1. HfTiCoNi (Amm2): DFT-r2SCAN lowest optical phonon at the zone centre (negative if imaginary) 105.6 cm⁻¹
2. In2GaAlN4 (P3m1): DFT-PBEsol lowest optical phonon at the zone centre (negative if imaginary) 66.27 cm⁻¹